ottemannite Sn2S3 / a calculation of effective masses (r²SCAN on HSE06+D3's structure, without spin-orbit coupling) / lightest principal electron mass: 0.36 m0 / m*e along the heaviest axis: 1.81 m0 / electron density-of-states effective mass: 2.81 m0 / energy separation to the next conduction band at the CBM: 0.00 eV / closest approach in energy of the next band to the lowest conduction band in the vicinity of the CBM: 0.00 eV / energy of the lowest opposite-spin conduction state above the conduction band minimum: 0.00 eV
Y3ZrO (Pm-3m) / r2SCAN meta-GGA / magnetic moment per atom: 0.00 μB/atom
Sn4Mn (I4/mmm) / r²SCAN+rVV10, for the best-conducting or the mean polarisation / lowest plasmon energy (best-conducting or mean polarization): 13.89 eV
TaSb2 (C2/m) / r2SCAN meta-GGA / hyperbolic window width ΔE: 0.00 eV / CIELAB chroma: 2 / lightness in CIE L*a*b* colour space: 75 / a* value: 1 / b* value: -1 / lowest plasma energy ħω_p over all polarisations: 1.29 eV
ordered Mg0.5Hg0.5O (R-3m) / QSGW with the vertex / QP energy gap at the vertex-corrected QSGW level: 4.51 eV / minimum vertical gap Eg,dir at the vertex-corrected QSGW level: 4.98 eV
KPdP (P213) / r2SCAN meta-GGA / volume per atom: 22.8 A^3/atom
ZnTe (F-43m), temperature: 300, grain: 20, mass of: Zn, mass: 24.3 / Boltzmann equation in r²SCAN+rVV10, with Zn's mass set to 24.3 / mean LTC at 300 K and 20 nm grain size from BTE calculations with the r2SCAN meta-GGA after changing one element's atomic mass: 4.27 W/(m·K)
Cd2HgCaSe4 (I-42m) / r²SCAN+rVV10 / ρ_calc: 5.39 g/cc / energy relative to the most stable decomposition products: 116 meV per atom / crystal binding energy relative to isolated atoms: 2.95 eV/atom
LaMg4Zn2 (P42/mnm) / r2SCAN meta-GGA / magnetic moment per atom: 0.00 μB/atom
Sn4Rh6Ac (P-6m2) / r2SCAN meta-GGA / volume per atom: 18.8 A^3/atom
Ti2MnS6 (P-3m1) / r²SCAN+rVV10 / bulk modulus B0: 41 GPa
SnInAgS4 (Imma) / Boltzmann equation in r²SCAN / coherence fraction κC/(κP + κC) at 300 K from r2SCAN BTE calculations: 9.22 % / κL,max/κL,min at 300 K (r2SCAN, BTE): 1.26 / lowest directional κL at 300 K (r2SCAN, phonon BTE): 1.95 W/(m·K) / average phonon linewidth-to-frequency ratio at 300 K from the Boltzmann transport equation with r2SCAN: 3.05 % / direction-averaged lattice contribution to the thermal conductivity at 300 K from Boltzmann transport theory at the r2SCAN level: 2.26 W/(m·K)